Task: estimate the SevenNet-0+D3(BJ) (machine-learned potential) result for barium hexafluoronickelate(IV) (BaNiF₆) (R3̄m) (+2% uniaxial strain along [1-100], other dimensions held).
Answer: energy relative to the unstrained cell 1.160 meV/atom and uniaxial stress, positive in tension 1.315 GPa

Task: estimate the r²SCAN result for C40 tungsten disilicide (-1% biaxial strain in the (10-10) plane).
Answer: energy relative to the unstrained cell 4.660 meV/atom and mean in-plane stress, positive in tension -5.688 GPa

Task: estimate the r²SCAN result for Cd₄SSeTe₂ (R3m) (-0.5% biaxial strain in the (0001) plane).
Answer: energy relative to the unstrained cell 0.383 meV/atom and mean in-plane stress, positive in tension -0.397 GPa

Q: What does LDA give for beta-Ga2Se3 (Cc) (+4.5% biaxial strain in the (010) plane)?
A: The energy relative to the unstrained cell is 24.73 meV/atom and the mean in-plane stress, positive in tension is 3.536 GPa.

Task: estimate the PET-OMat-S (machine-learned potential) result for InBSb₂ (P4̄m2) (-2% uniaxial strain along [100]).
Answer: energy relative to the unstrained cell 1.378 meV/atom and uniaxial stress, positive in tension -0.885 GPa

Q: What does LDA give for In₃Ga₂As₅ (R3m) (+3% biaxial strain in the (0001) plane, other dimensions held)?
A: The energy relative to the unstrained cell is 20.11 meV/atom and the mean in-plane stress, positive in tension is 3.931 GPa.

Q: What does SevenNet-l3i5 (machine-learned potential) give for La₂InGa₃Al₄ (Amm2) (+1.6% uniaxial strain along [001])?
A: The energy relative to the unstrained cell is 0.885 meV/atom and the uniaxial stress, positive in tension is 0.821 GPa.

Q: What does rVV10 give for MgHfN₂ (R3̄m) (-1% uniaxial strain along [0001])?
A: The energy relative to the unstrained cell is 1.378 meV/atom and the uniaxial stress, positive in tension is -3.414 GPa.

Task: estimate the MACE-MPA-0+D3(BJ) (machine-learned potential) result for strontium orthostannate (Sr₂SnO₄) (Cmce) (-1% biaxial strain in the (100) plane).
Answer: energy relative to the unstrained cell 2.239 meV/atom and mean in-plane stress, positive in tension -2.414 GPa

Task: estimate the MS1 result for Al₅As₄Sb (I4̄m2) (+0.5% uniaxial strain along [001]).
Answer: energy relative to the unstrained cell 0.144 meV/atom and uniaxial stress, positive in tension 0.391 GPa

Q: What does HSE03 give for Sc₄PSe₃ (Pm3̄m) (+1% biaxial strain in the (111) plane)?
A: The energy relative to the unstrained cell is 1.793 meV/atom and the mean in-plane stress, positive in tension is 1.434 GPa.

Task: estimate the PET-OMAD-S (machine-learned potential) result for PdNiGe (P4/nmm) (+1.5% biaxial strain in the (110) plane).
Answer: energy relative to the unstrained cell 5.507 meV/atom and mean in-plane stress, positive in tension 4.341 GPa

Task: estimate the PBEsol result for Al₃BN₂P₂ (P4̄m2) (+2.4% biaxial strain in the (001) plane, other dimensions held).
Answer: energy relative to the unstrained cell 15.23 meV/atom and mean in-plane stress, positive in tension 7.546 GPa

Task: estimate the vdW-DF-cx result for CaMg₃Se₄ (Cm) (-3.6% uniaxial strain along [010], other dimensions held).
Answer: energy relative to the unstrained cell 7.291 meV/atom and uniaxial stress, positive in tension -2.289 GPa

Task: estimate the LDA result for boron monoselenide (BSe) (R3̄m) (+2% biaxial strain in the (0001) plane, other dimensions held).
Answer: energy relative to the unstrained cell 10.82 meV/atom and mean in-plane stress, positive in tension 5.341 GPa

Task: estimate the r²SCAN result for MgSc₂GeO₆ (P3̄m1) (+0.8% biaxial strain in the (0001) plane).
Answer: energy relative to the unstrained cell 0.968 meV/atom and mean in-plane stress, positive in tension 1.623 GPa

Task: estimate the PET-MAD-S 1.6+D3(BJ) (machine-learned potential) result for Cd5Hg3S8 (P3m1) (-2% biaxial strain in the (0001) plane).
Answer: energy relative to the unstrained cell 5.509 meV/atom and mean in-plane stress, positive in tension -1.725 GPa

Task: estimate the MACE-MPA-0 (machine-learned potential) result for alpha-tin monosulfide (-3.6% biaxial strain in the (010) plane).
Answer: energy relative to the unstrained cell 7.577 meV/atom and mean in-plane stress, positive in tension -1.447 GPa

Q: What does PBEsol give for SiGe (Pmma) (+1.5% biaxial strain in the (010) plane)?
A: The energy relative to the unstrained cell is 5.329 meV/atom and the mean in-plane stress, positive in tension is 2.637 GPa.

Task: estimate the r²SCAN result for MgZn₂SeTe₂ (Imm2) (+2.25% shear strain between [100] and [010]).
Answer: energy relative to the unstrained cell 0.589 meV/atom and shear stress 0.299 GPa

Task: estimate the PBEsol result for SnSi₄Ge₂C (Cm) (-1.5% biaxial strain in the (001) plane) (remark: doubtful).
Answer: energy relative to the unstrained cell 3.651 meV/atom

Q: What does revTPSS give for half-Heusler ZrRuTe (+2.4% uniaxial strain along [111])?
A: The energy relative to the unstrained cell is 5.851 meV/atom and the uniaxial stress, positive in tension is 3.816 GPa.

Task: estimate the LDA result for Ga₂Al₂P₃Sb (R3m) (+6.75% shear strain between [0001] and [1-100]).
Answer: energy relative to the unstrained cell 12.43 meV/atom and shear stress 2.772 GPa

Q: What does r²SCAN give for MgHg₂ZnSe₄ (R3m) (+2.4% uniaxial strain along [0001], other dimensions held)?
A: The energy relative to the unstrained cell is 4.238 meV/atom and the uniaxial stress, positive in tension is 2.079 GPa.